Compound  System  Theory  Remark  Result
interstitial H in amorphous In-W oxide (In:W = 5:1)  Fermi level at the conduction band minimum, against ½H2  DD-PBE0  a learned potential made the glass; not checked against measurements; single trapped electrons weren't searched, and may be lower in hybrids  root-mean-square deviation of the formation energy from its site average, charge +1 0.24 eV; root-mean-square deviation of the formation energy from its site average, charge -1 0.31 eV; standard deviation of E_form across sites for q = -1 (only the hydride included at q = -1) 0.29 eV
H_i in a-In-Sb-O (In:Sb = 5:1)  Fermi level at the conduction band edge, relative to ½H2  DFT-HSE06  a learned potential made the glass; not checked against measurements  root-mean-square deviation of the formation energy from its site average, charge +1 0.26 eV; standard deviation of E_form across sites for q = -1 (only the hydride included at q = -1) 0.19 eV
V_O in amorphous In-Sn-O (In:Sn = 1:1 at. ratio)  Fermi level at the conduction band edge, relative to ½O2  DFT-HSE06  a learned potential made the glass; not checked against measurements; some of its traps are shallow in r2SCAN, and may ionise in a larger cell  root-mean-square deviation of the formation energy from its site average, charge 0 0.54 eV
O_i in a-In-Zn-O (In:Zn = 1:1)  Fermi level at the conduction band edge, relative to ½O2  DFT-HSE06  a learned potential made the glass; not checked against measurements, and a related check on crystals missed  root-mean-square deviation of the formation energy from its site average, charge 0 0.13 eV
N dopant at the O site of amorphous Ga-Zn-O with cation ratio Ga:Zn = 2:1  E_F − E_CBM = 0, vs. ½N2 and ½O2  DFT-HSE06  a learned potential made the glass; not checked against measurements, and a related check on crystals missed  root-mean-square deviation of the formation energy from its site average, charge +1 0.35 eV; root-mean-square deviation of the formation energy from its site average, charge -1 0.34 eV
H_O in a-InMgO (In:Mg = 5:1)  E_F − E_CBM = 0, vs. ½O2 and ½H2  HSE06 (relaxed in HSE06)  a learned potential made the glass; not checked against measurements  root-mean-square deviation of the formation energy from its site average, charge +1 0.34 eV
interstitial O in amorphous In-Zn oxide (In:Zn = 1:2)  Fermi level at the conduction band minimum, against ½O2  HISS  a learned potential made the glass; not checked against measurements, and a related check on crystals missed  root-mean-square deviation of the formation energy from its site average, charge -2 0.43 eV
Cl_i in a-In-Zn-O (In:Zn = 1:3)  Fermi level at the conduction band edge, relative to ½Cl2  DFT-HSE06  a learned potential made the glass; not checked against measurements  root-mean-square deviation of the formation energy from its site average, charge -1 0.24 eV